Calculated properties

gas-phase oxidative addition Ru(cod)(CO)2 + SiH2Cl2 → Ru(SiH2Cl)(cod)Cl(CO)2, cod: 1,5-cyclooctadiene by r2SCAN-D4//ωB97X-D3(BJ) (remark: the same calculation in ωB97M-V missed its lab check on transition metals' reaction enthalpies) -> enthalpy change of the reaction at 298 K -88.8 kJ mol⁻¹
cubic ordered In0.25Al0.75P (P-43m, No. 215), point defect Ge_P, ordered alloy by HSE06 -> distance between Ge and its nearest neighbor Al in the +1 charge state 2.47 Å, displacement of Ge from the lattice site in charge state +1 0.27 Å, distance between Ge and its nearest neighbor Al in the 0 charge state 2.44 Å, displacement of Ge from the lattice site in charge state 0 0.11 Å, distance between Ge and its nearest neighbor Al in the -1 charge state 2.41 Å, displacement of Ge from the lattice site in charge state -1 0.04 Å